Calculated properties

HSE06 on r²SCAN geometries gives an O atom (bonded to 2 In and 1 Zn; 2.97 Å from the defect) at an O vacancy (charge 0; the missing O was bonded to 2 Ga and 1 Zn; nearest metals Ga at 1.4 Å, Zn at 1.4 Å, Ga at 2.1 Å, Zn at 3.5 Å and Zn at 3.6 Å) in amorphous InGaZnO4 (cooled at 3 K/ps) (remark: such values missed their lab check; a learned potential made the glass) a quadrupole coupling C_Q of ¹⁷O of 6.27 MHz.